GGA-PBEsol predicts that Na2CaO2 in P-3m1 has a mean electron effective mass of 0.37 m_e.
HSE06+D3(BJ) predicts that Sn3Zr2S4Se6 in P3m1 has a mean electron effective mass of 0.48 m_e.
GGA-PBEsol predicts that AlGa2As3 in Cmc21 has a mean electron effective mass of 0.06 m_e.
MGGAC predicts that AgCaSb in P63mc has a mean electron effective mass of 0.36 m_e.
TASK gives ScLiFr2Br2Cl4 in I4/mmm (remark: doubtful) a mean electron effective mass of 3.89 m_e.
GGA-PBEsol gives Hg2AgAlS4 in I-42m a mean electron effective mass of 0.09 m_e.
r2SCAN+D3(BJ) predicts that AsSeCl in P21/m has a mean electron effective mass of 0.57 m_e.
rMS-RPBEl gives RbCs3N6I2 in P4 a mean electron effective mass of 0.77 m_e.